{"formula": "MgMnTe₂", "sg": "No. 115", "xc": "Boltzmann equation in r2SCAN", "relative coherence contribution to the lattice thermal conductivity at 300 K (BTE, r2SCAN) [%]": 0.40, "mean relative phonon linewidth at 300 K (BTE, r2SCAN) [%]": 0.99}
{"formula": "In₃RuY₄", "sg": "No. 229", "xc": "r²SCAN", "formation energy from the elements [eV/atom]": -0.49}
{"formula": "stannite Cu₂SiTe₄Zn", "xc": "phonons at Γ and the response to a field (r2SCAN)", "εs (AMSET input)": 12.9, "polar phonon effective energy ħω_eff [meV]": 24}
{"formula": "Bi₂Ca₄O₉", "sg": "No. 165", "xc": "a calculation of effective masses (r2SCAN on HSE06's structure, without spin-orbit coupling)", "splitting between the spin-up and spin-down conduction band minima [eV]": 0.00, "energy of the next band above the CBM at the same k-point, relative to the CBM [eV]": 0.63, "minimum VB1–VB2 splitting over states near the VBM [eV]": 0.00, "hole effective mass in the lightest direction [m_e]": 2.66, "hole effective mass in the heaviest direction [m_e]": 5.03, "energy separation between the VBM and the opposite-spin valence band edge [eV]": 0.00}